DFT results

trigonal intermetallic Ru3IrNi2 (No. 156) / PBEsol (remark: without LO-TO splitting) / highest phonon wavenumber at q = 0 (without LO–TO splitting): 281 1/cm
triclinic BeHgMg2S5TeZn2 (No. 1) / PBEsol / formation energy from the elements: -0.86 eV/atom
trigonal HgZn3Se4 (mercury zinc selenide) (No. 156) / PBEsol+U / electron effective mass: 0.06 m₀
Ge3STe2 (Cm) / r²SCAN+rVV10 / calculated band gap Eg: 0.64 eV
zinc-blende MgSe (No. 216), (110) biaxial strain, ε = -2.25% / r2SCAN / lowest ω_opt(Γ) (< 0 if imaginary): 280.1 1/cm
tetragonal AsBa2Rb2Sb (No. 99) / PBEsol / electron effective mass: 0.26 m₀
HgZnSSe (P63mc) / LDA / shear modulus (VRH average): 16.81 GPa / Hill-averaged Young's modulus: 46.67 GPa / second-order elastic constant C11: 91.26 GPa / second-order elastic constant C12: 60.29 GPa / second-order elastic constant C13: 52.73 GPa
ZrAg5Sb (P4/mmm) / r2SCAN / electronic density of states near the Fermi level (within about 0.2 eV): 0.654 states/eV per atom
rhombohedral intermetallic Y2VIr3 (No. 166) / HSE06 / mean atomic volume: 17.6 Å³/atom
RhPt3 (Pmmm) / SevenNet-l3i5 (machine-learned potential) / formation energy from the elements: -0.03 eV/atom
hexagonal GeSb4Te7 (No. 164), uniaxially strained by -0.75% along [11-20] / r²SCAN+rVV10 / mean atomic volume: 31.6 Å³/atom
hexagonal N2TeZr2 (No. 194) / SevenNet-0 (machine-learned potential) / second-order elastic constant C44: 44.74 GPa / Poisson's ratio (Voigt–Reuss–Hill average): 0.364 / longitudinal sound speed in the polycrystalline material: 5.147 km/s / polycrystalline transverse sound velocity: 2.381 km/s / Debye temperature from elastic constants: 310.9 K
tetragonal Hf3ScTi4As4 (hafnium scandium titanium arsenide) (No. 107) / r²SCAN+SOC / electronic density of states near the Fermi level (within about 0.4 eV): 0.523 states/eV per atom
AgCuAl2O4 (P-6m2), -1.2% biaxial strain in the (0001) plane / r2SCAN / cell length a: 2.830 Å / lattice parameter c: 11.81 Å / theoretical density: 5.865 g/cm³ / average nearest-neighbour interatomic distance: 1.911 Å / minimum first-shell coordination distance d_min of Al: 1.898 Å / maximum first-shell bond length around aluminum: 1.899 Å
hexagonal ZrSi2 (zirconium silicide) (No. 181) / WC / electronic density of states near the Fermi level (within about 0.2 eV): 0.440 states/eV per atom
monoclinic S3Se3Sn4 (No. 10) / LDA / mean atomic volume: 23.0 Å³/atom
rhombohedral Ca2Zn3O5 (calcium zinc oxide) (No. 160) / mBJ / mh* (harmonic average over directions): 1.742 m₀
Fe9Ge (C2/m), at 10 GPa / LDA / electronic density of states near the Fermi level (within about 0.2 eV): 0.923 states/eV per atom / spin polarisation in the vicinity of the Fermi level: -0.39 % / maximum site-projected spin moment: 2.303 μ_B
tetragonal CuHg2AlTe4 (copper mercury aluminum telluride) (No. 121) / r²SCAN+SOC / mean atomic volume: 31.0 Å³/atom
trigonal C6MoSi2W3 (No. 156) / PBEsol / formation energy from the elements: 0.37 eV/atom
Ti3NbAl4 (Pm) / HSE06 / formation energy from the elements: -0.42 eV/atom
rhombohedral InAlP2 (indium aluminum phosphide) (No. 160), (11-20) biaxial strain, ε = +2% / PBEsol / mean atomic volume: 23.5 Å³/atom
hexagonal TiMoN2 (titanium molybdenum nitride) (No. 174) / PBEsol / mean atomic volume: 10.2 Å³/atom
tetragonal Cd5SSe4 (No. 119) / Stillinger-Weber (force field) / mean atomic volume: 27.1 Å³/atom